Calculated properties

When a V_Ga× center (site 4 of 5) in Ga5In3N8 in Pm (32 atoms/cell) is calculated with DFT (r2SCAN), the total magnetization of the cell is 3 μ_B and the maximum site-projected spin moment is 0.667 μ_B.
We ran Hartree-Fock on a neutral Li vacancy (next to 3 Sb) in Li6AsSb in P-6m2 (24-atom cell) (remark: doubtful) and found that its total magnetization of the cell is 0.000 μ_B and its maximum site-projected spin moment is 0.000 μ_B.
We ran DFT-PBEsol on Ge substituting for B in Mg3BN3 in P63/mmc (1 in 8) and found that its total magnetization of the cell is 0.970 μ_B and its maximum site-projected spin moment is 0.168 μ_B.
When a neutral Lu vacancy in LuScZrO5 in Cmc21 (32-atom cell) is calculated with DFT-PBEsol, the total magnetization of the cell is 3 μ_B and the maximum site-projected spin moment is 0.656 μ_B.
When a Si_Fe center in L12 PtFe3 in Pm-3m (1 in every 24 substituted) is calculated with DFT-PBEsol (remark: doubtful), the total magnetization of the cell is 60 μ_B.
We ran WC on a Mn_Ge center in scheelite-type hafnium germanate (1 in every 4 substituted) and found that its total magnetization of the cell is 3 μ_B and its maximum site-projected spin moment is 2.624 μ_B.
We ran r2SCAN+rVV10 on a Be_Co center in Pt3Co in Pm-3m (1 in every 8 substituted) (remark: doubtful) and found that its total magnetization of the cell is 19.78 μ_B.
We ran DFT-PBEsol on an As_S center in Ba2SH2 in P-3m1 (1 in every 6 substituted) and found that its total magnetization of the cell is 1 μ_B.